DFT-PBEsol gives the (010) facet of Rb₂MgZn₂Se₄ (rubidium magnesium zinc selenide) (C2/m, no. 12) (6.0 Å film) a surface energy of 0.52 J/m2. DFT (r2SCAN) predicts that the (112̄0) facet of SrPdP (strontium palladium phosphide) (P6₃/mmc, no. 194) (4.1 Å film) (remark: doubtful) has a density of states within about 0.2 eV of the Fermi level of 0.686 states/eV per atom.